Calculated properties

compound & symmetry & case & theory & result \\
\hline
TiSi$_{3}$O$_{8}$ & P2/m & under biaxial strain of +1.5% in the (001) plane & DFT (r2SCAN) & longest distance from O to its first shell of neighbours 1.995 Å; strain normal to the (001) plane -1.397 % \\
Hf$_{4}$TeS & Pmma & - & PET-OMAD-S (machine-learned potential) & volume 20.9 Å³/atom \\